Formula & Case & Functional & Remark & Result \\
\hline
amorphous mixed oxide of indium, gallium and zinc in the atomic proportions 2:1:1 & O atom (bonded to 1 Ga and 3 Zn; 2.89 Å from the defect) at an O vacancy (charge +2; the missing O was bonded to 2 Ga and 1 Zn; nearest metals Zn at 2.0 Å, Ga at 2.2 Å, Ga at 2.3 Å, Ga at 2.5 Å and Ga at 3.3 Å) & LAK on r²SCAN geometries & such values missed their lab check; a learned potential made the glass & quadrupole coupling C_Q of ¹⁷O -2.64 MHz \\
non-crystalline InGaZnO$_{4}$ & O atom (bonded to 2 In and 1 Ga; 2.95 Å from the defect) at an O vacancy holding two H (charge +2; as one H on metal and a hydroxyl; the missing O was bonded to 3 In and 1 Zn; nearest metals Zn at 1.7 Å, In at 2.2 Å, In at 2.3 Å, In at 2.5 Å and Zn at 3.0 Å) & HSE06 on r²SCAN geometries & such values missed their lab check; a learned potential made the glass & quadrupole coupling C_Q of ¹⁷O 4.52 MHz \\
amorphous mixed oxide of indium, gallium and zinc in the atomic proportions 4:1:1 & O atom (bonded to 2 In and 1 Ga; to 3 In and 1 Ga without the defect; 2.72 Å from the defect) at an O vacancy holding one H (charge +1; as H on metal; the missing O was bonded to 1 In and 2 Ga; nearest metals Ga at 1.8 Å, In at 2.3 Å, Ga at 2.7 Å, In at 3.6 Å and In at 3.6 Å) & LAK on r²SCAN geometries & such values missed their lab check; a learned potential made the glass; the sign means little, as η is near 1 & quadrupole coupling C_Q of ¹⁷O -3.20 MHz \\
amorphous mixed oxide of indium, gallium and zinc in the atomic proportions 1:3:2 & O atom (bonded to 2 In, 1 Ga and 1 Zn; 3.80 Å from the defect) at an O vacancy (charge 0; the missing O was bonded to 1 In, 1 Ga and 1 Zn; nearest metals Zn at 1.5 Å, Ga at 1.6 Å, In at 2.5 Å, Ga at 3.1 Å and Ga at 3.1 Å) & HSE06 on r²SCAN geometries & such values missed their lab check; a learned potential made the glass; the sign means little, as η is near 1 & quadrupole coupling C_Q of ¹⁷O -3.07 MHz \\
amorphous mixed oxide of indium, gallium and zinc in the atomic proportions 1:1:4 & O atom (bonded to 4 Zn; 2.99 Å from the defect) at an O vacancy holding one H (charge -1; as H on metal; the missing O was bonded to 4 Zn; nearest metals Zn at 1.5 Å, Zn at 1.7 Å, In at 2.1 Å, Zn at 2.7 Å and Zn at 3.3 Å) & LAK on r²SCAN geometries & such values missed their lab check; a learned potential made the glass; it may ionize in a larger cell; metals trap two of the electrons, and in HSE06 such forms are almost never as stable as charge +1 & quadrupole coupling C_Q of ¹⁷O -2.14 MHz \\
amorphous mixed oxide of indium, gallium and zinc in the atomic proportions 1:2:1 & O atom (bonded to 1 In and 2 Ga at 1.80 to 2.09 Å), defect-free, melt-quenched sample 4 & r²SCAN & such values missed their lab check; a learned potential made the glass & quadrupole coupling C_Q of ¹⁷O 6.67 MHz; field-gradient asymmetry η 0.22 \\
amorphous mixed oxide of indium, gallium and zinc in the atomic proportions 3:1:2 & O atom (bonded to 1 In and 2 Zn at 1.88 to 2.04 Å), defect-free, melt-quenched sample 5 & HSE06 on r²SCAN geometries & such values missed their lab check; a learned potential made the glass & quadrupole coupling C_Q of ¹⁷O 4.22 MHz \\
non-crystalline In$_{2}$O$_{3}$ & O atom (bonded to 4 In; 2.83 Å from the defect) at interstitial H (charge +1; as a hydroxyl; nearest metals In at 2.6 Å, In at 2.6 Å, In at 2.7 Å, In at 3.1 Å and In at 3.3 Å) & r²SCAN & such values missed their lab check; a learned potential made the glass & quadrupole coupling C_Q of ¹⁷O -2.89 MHz; field-gradient asymmetry η 0.15 \\
amorphous mixed oxide of indium, gallium and zinc in the atomic proportions 4:2:3 & O atom (bonded to 2 In and 2 Zn at 1.92 to 2.35 Å), defect-free, melt-quenched sample 4 & r²SCAN with semicore states & such values missed their lab check; a learned potential made the glass & quadrupole coupling C_Q of ¹⁷O 4.51 MHz \\
amorphous mixed oxide of indium, gallium and zinc in the atomic proportions 1:1:2 & O atom (bonded to 1 In, 1 Ga and 2 Zn at 1.88 to 2.26 Å), defect-free, melt-quenched sample 6 & LAK on r²SCAN geometries & such values missed their lab check; a learned potential made the glass & quadrupole coupling C_Q of ¹⁷O 2.42 MHz \\
amorphous mixed oxide of indium, gallium and zinc in the atomic proportions 2:2:1 & O atom (bonded to 1 In and 2 Ga at 1.86 to 2.20 Å), defect-free, melt-quenched sample 2 & r²SCAN & such values missed their lab check; a learned potential made the glass; the sign means little, as η is near 1 & quadrupole coupling C_Q of ¹⁷O -2.38 MHz; field-gradient asymmetry η 0.97 \\
amorphous mixed oxide of indium, gallium and zinc in the atomic proportions 5:1:6 & O atom (bonded to 2 In and 1 Zn; 3.10 Å from the defect) at an O vacancy holding one H (charge -1; as H on metal; the missing O was bonded to 3 In; nearest metals In at 1.9 Å, In at 2.2 Å, In at 2.4 Å, In at 2.5 Å and Ga at 3.6 Å) & LAK on r²SCAN geometries & such values missed their lab check; a learned potential made the glass; it may ionize in a larger cell; metals trap two of the electrons, and in HSE06 such forms are almost never as stable as charge +1; includes a lasting rearrangement of the glass & quadrupole coupling C_Q of ¹⁷O 4.57 MHz \\
amorphous In-Zn-O with In:Zn = 1:1 & O atom (bonded to 2 In and 2 Zn; to 2 In and 1 Zn without the defect; 2.86 Å from the defect) at interstitial H (charge -1; as H on metal; nearest metals In at 2.0 Å, In at 2.0 Å, Zn at 2.8 Å, In at 2.9 Å and In at 3.8 Å) & LAK on r²SCAN geometries & such values missed their lab check; a learned potential made the glass; usually not the lowest form at this charge & quadrupole coupling C_Q of ¹⁷O 3.31 MHz \\
amorphous mixed oxide of indium, gallium and zinc in the atomic proportions 3:1:1 & O atom (of a hydroxyl; neighbours Ga at 1.88 Å (which has 4 O), In at 2.36 Å (5 O); H at 0.993 Å; 0.99 Å from the defect) at an O vacancy holding two H (charge +2; as one H on metal and a hydroxyl; the missing O was bonded to 3 In and 1 Ga; nearest metals Ga at 1.7 Å, In at 2.3 Å, In at 2.6 Å, In at 2.9 Å and In at 3.3 Å) & HSE06 on r²SCAN geometries & such values missed their lab check; a learned potential made the glass & quadrupole coupling C_Q of ¹⁷O 6.24 MHz; field-gradient asymmetry η 0.39 \\
amorphous mixed oxide of indium, gallium and zinc in the atomic proportions 3:2:1 & O atom (bonded to 2 Ga and 2 Zn; 3.43 Å from the defect) at interstitial H (charge -1; as H on metal; nearest metals In at 1.7 Å, Zn at 2.8 Å, In at 3.1 Å, Ga at 3.2 Å and Ga at 3.2 Å) & HSE06 on r²SCAN geometries & such values missed their lab check; a learned potential made the glass; usually not the lowest form at this charge & quadrupole coupling C_Q of ¹⁷O -3.41 MHz \\
amorphous In-Zn oxide (In:Zn = 5:1) & O atom (bonded to 3 In; 2.86 Å from the defect) at an O vacancy holding two H (charge 0; as two H on metals; the missing O was bonded to 3 In; nearest metals In at 2.0 Å, In at 2.1 Å, In at 2.3 Å, In at 2.8 Å and In at 3.3 Å) & HSE06 on r²SCAN geometries & such values missed their lab check; a learned potential made the glass & quadrupole coupling C_Q of ¹⁷O 5.94 MHz \\
amorphous In-Ga-O with In:Ga = 1:1 & O atom (bonded to 1 In and 2 Ga; 3.63 Å from the defect) at interstitial H (charge -1; as H on metal; nearest metals In at 1.7 Å, In at 2.0 Å, Ga at 3.2 Å, Ga at 3.5 Å and In at 3.5 Å) & LAK on r²SCAN geometries & such values missed their lab check; a learned potential made the glass; usually not the lowest form at this charge; includes a lasting rearrangement of the glass & quadrupole coupling C_Q of ¹⁷O 4.56 MHz \\
amorphous In-Zn-O with In:Zn = 1:3 & O atom (bonded to 1 In and 3 Zn; 2.62 Å from the defect) at an O vacancy (charge +2; the missing O was bonded to 2 In and 2 Zn; nearest metals In at 2.1 Å, Zn at 2.6 Å, Zn at 2.6 Å, In at 2.7 Å and Zn at 3.2 Å) & r²SCAN & such values missed their lab check; a learned potential made the glass; includes a lasting rearrangement of the glass & quadrupole coupling C_Q of ¹⁷O 2.61 MHz; field-gradient asymmetry η 0.12 \\
amorphous In-Ga oxide (In:Ga = 2:1) & O atom (bonded to 3 In and 1 Ga; 2.74 Å from the defect) at interstitial H (charge -1; as H on metal; nearest metals In at 1.8 Å, In at 2.2 Å, In at 2.5 Å, In at 3.0 Å and In at 3.2 Å) & LAK on r²SCAN geometries & such values missed their lab check; a learned potential made the glass; usually not the lowest form at this charge; includes a lasting rearrangement of the glass & quadrupole coupling C_Q of ¹⁷O 2.05 MHz \\
amorphous In-Ga-O with In:Ga = 3:1 & O atom (neighbours Ga at 1.83 Å (which has 4 O), Ga at 1.87 Å (4 O), In at 2.27 Å (6 O); 2.13 Å from the defect) at an O vacancy (charge +2; the missing O was bonded to 1 In and 2 Ga; nearest metals Ga at 2.0 Å, Ga at 2.1 Å, In at 2.2 Å, Ga at 3.2 Å and In at 3.2 Å) & r²SCAN & such values missed their lab check; a learned potential made the glass & quadrupole coupling C_Q of ¹⁷O 5.33 MHz; field-gradient asymmetry η 0.39 \\